Computed values

With DFT (PBEsol), we obtain for Ca2PtSe [R-3m, No. 166] an elastic constant C13 of 43.54 GPa, an elastic constant C33 of 84.39 GPa, an elastic constant C44 of 40.37 GPa, a Poisson's ratio (Hill average) of 0.287, a longitudinal speed of sound in a polycrystal of 3.912 km/s and a transverse speed of sound in a polycrystal of 2.139 km/s.
With DFT (PBEsol), we obtain for SrCaCuGa [R3m] an elastic constant C13 of 13.65 GPa, an elastic constant C33 of 23.69 GPa, an elastic constant C44 of 6.61 GPa, a Drude plasma energy (mean over directions) of 3.645 eV, a Drude plasma energy (in the basal plane) of 3.737 eV and a Drude plasma energy (along c) of 3.453 eV.
Calculations on AlAsGa4Sb4 [I-4m2, No. 119] with HSE06 hybrid DFT yield an elastic constant C13 of 39.74 GPa, an elastic constant C33 of 90.58 GPa, an elastic constant C44 of 44.65 GPa, a Poisson's ratio (Hill average) of 0.238, a Vickers hardness (empirical estimate) of 5.460 GPa and a longitudinal speed of sound in a polycrystal of 4.501 km/s.
With DFT (PBEsol), we obtain for Cd2HgTe4Zn [I-4, No. 82] an elastic constant C13 of 37.00 GPa, an elastic constant C33 of 56.37 GPa, an elastic constant C44 of 22.46 GPa, a Poisson's ratio (Hill average) of 0.335, a longitudinal speed of sound in a polycrystal of 3.192 km/s and a transverse speed of sound in a polycrystal of 1.589 km/s.
Calculations on CrCu2Pd [P4/mmm, No. 123] with HSE06 hybrid DFT yield an elastic constant C13 of 107.2 GPa, an elastic constant C33 of 150.3 GPa, an elastic constant C44 of 77.75 GPa, a largest spin moment on one atom of 3.938 μB, a Poisson's ratio (Hill average) of 0.324 and a longitudinal speed of sound in a polycrystal of 4.652 km/s.
With DFT (PBEsol), we obtain for InSe2Y [R-3m, No. 166] an elastic constant C13 of 28.89 GPa, an elastic constant C33 of 80.64 GPa, an elastic constant C44 of 29.44 GPa, a Poisson's ratio (Hill average) of 0.251, a longitudinal speed of sound in a polycrystal of 3.716 km/s and a transverse speed of sound in a polycrystal of 2.142 km/s.
With WC, we obtain for KScTe2 [R-3m, No. 166] an elastic constant C13 of 19.38 GPa, an elastic constant C33 of 54.70 GPa, an elastic constant C44 of 20.69 GPa, a Poisson's ratio (Hill average) of 0.245, a longitudinal speed of sound in a polycrystal of 3.633 km/s and a transverse speed of sound in a polycrystal of 2.110 km/s.
Calculations on As2Ca2Sr [P-3m1, No. 164] with DFT (PBEsol) yield an elastic constant C13 of 28.72 GPa, an elastic constant C33 of 44.24 GPa, an elastic constant C44 of 32.44 GPa, a Poisson's ratio (Hill average) of 0.268, a longitudinal speed of sound in a polycrystal of 4.388 km/s and a transverse speed of sound in a polycrystal of 2.470 km/s.
Calculations on HfMo3S5Te3 [P3m1, No. 156] with HSE06+D3(BJ) yield an elastic constant C13 of 16.02 GPa, an elastic constant C33 of 93.70 GPa, an elastic constant C44 of 27.19 GPa, a largest spin moment on one atom of 0.300 μB and a Poisson's ratio (Hill average) of 0.246.
With HSE06 hybrid DFT, we obtain for AsGeTi [I4mm, No. 107] an elastic constant C13 of 55.36 GPa, an elastic constant C33 of 228.5 GPa, an elastic constant C44 of 136.2 GPa, a Poisson's ratio (Hill average) of 0.138, a longitudinal speed of sound in a polycrystal of 6.308 km/s and a transverse speed of sound in a polycrystal of 4.088 km/s.
With HSE06 hybrid DFT, we obtain for CdB2PbO6 [R-3] an elastic constant C13 of 91.56 GPa, an elastic constant C33 of 146.8 GPa, an elastic constant C44 of 43.62 GPa, a Poisson's ratio (Hill average) of 0.325, a longitudinal speed of sound in a polycrystal of 5.631 km/s and a transverse speed of sound in a polycrystal of 2.869 km/s.
Calculations on AgCu [R-3m, No. 166] with DFT (PBEsol) yield an elastic constant C13 of 95.20 GPa, an elastic constant C33 of 217.9 GPa, an elastic constant C44 of 39.44 GPa, a Drude plasma energy (mean over directions) of 8.900 eV, a Drude plasma energy (in the basal plane) of 8.959 eV and a Drude plasma energy (along c) of 8.781 eV.